Simulation summary

With r2SCAN, we obtain for O on As's site next to a vacancy of Ga in zinc-blende GaAs (F-43m) (net spin 1 μB at charge -1 and 0 μB at charge -2) (remark: such values missed their lab check) an emission width at 0 K (electron capture at charge -1) of 0.11 eV and an emission width at 0 K (hole capture at charge -2) of 0.08 eV.
Calculations on the Ti_Si–C_Si complex in β-silicon nitride (net spin 0 μB at charge -2 and 1 μB at charge -3, in a metastable form at charge -2) with HISS (remark: it has rearranged away from the named sites; such values missed their lab check) yield an emission width at 0 K (electron capture at charge -2) of 0.60 eV and an emission width at 0 K (hole capture at charge -3) of 0.57 eV.
Calculations on C on O's site next to a vacancy of O in alpha-Al2O3 (R-3c) (net spin 0 μB at charge 0 and 1 μB at charge -1) with r2SCAN (remark: a lower electronic state was found; such values missed their lab check) yield an emission width at 0 K (electron capture at charge 0) of 0.71 eV and an emission width at 0 K (hole capture at charge -1) of 0.66 eV.
Calculations on the S_Si–Ge_Si complex in diamond cubic silicon (Fd-3m) (net spin 0 μB at charge +2 and 1 μB at charge +1) with DD-r²SCAN (remark: such values missed their lab check) yield an emission width at 0 K (electron capture at charge +2) of 0.04 eV and an emission width at 0 K (hole capture at charge +1) of 0.12 eV.
With DD-r²SCAN, we obtain for Se on O's site in monoclinic ZrO2 (P21/c) (on the O site with 3 Zr neighbours at a mean 2.09 Å, net spin 0 μB at charge 0 and 1 μB at charge -1) (remark: the host also self-traps holes; such values missed their lab check) an emission width at 0 K (hole capture at charge -1) of 0.53 eV.
With HISS, we obtain for the v_In–Ga_In complex in cubic indium oxide (on the In site with 6 O neighbours at a mean 2.19 Å and the In site with 6 O neighbours at a mean 2.19 Å, net spin 2 μB at charge +1 and 1 μB at charge 0) (remark: the same atoms are lower as another defect; such values missed their lab check) an emission width at 0 K (electron capture at charge +1) of 0.50 eV.
Calculations on the N_O–Li_Zn complex in monoclinic IGZO (P2/m) (with its cations ordered, on the O site with 2 Ga + 2 Zn neighbours at a mean 2.03 Å, net spin 1 μB at charge -1 and 0 μB at charge -2) with DD-r²SCAN (remark: the pair isn't bound at some charges; such values missed their lab check) yield an emission width at 0 K (hole capture at charge -2) of 0.48 eV.
With HSE06, we obtain for an Au_Si center in 3C-silicon carbide (F-43m) (net spin 3 μB at charge 0 and 2 μB at charge -1) (remark: the spin is unsure; such values missed their lab check) an emission width at 0 K (hole capture at charge -1) of 0.30 eV.
With HISS, we obtain for Be on Ga's site next to a vacancy of N in wurtzite GaN (P63mc) (net spin 1 μB at charge +1 and 0 μB at charge 0) (remark: one charge is never the lowest (negative U); such values missed their lab check) an emission width at 0 K (electron capture at charge +1) of 0.43 eV.
With r2SCAN, we obtain for B on Be's site in wurtzite BeO (P63mc) (net spin 1 μB at charge -2 and 0 μB at charge -3, in a metastable form at charge -3) (remark: it has rearranged away from the named sites; one charge is never the lowest (negative U); such values missed their lab check) an emission width at 0 K (hole capture at charge -3) of 0.83 eV.
With DD-r²SCAN, we obtain for a v_F center in cubic calcium fluoride (Fm-3m) (net spin 0 μB at charge +1 and 1 μB at charge 0) (remark: such values missed their lab check) an emission width at 0 K (hole capture at charge 0) of 0.65 eV.
Calculations on a Pt_In center in zinc-blende indium phosphide (net spin 2 μB at charge +1 and 3 μB at charge 0) with r2SCAN (remark: the spin is unsure; such values missed their lab check) yield an emission width at 0 K (electron capture at charge +1) of 0.11 eV.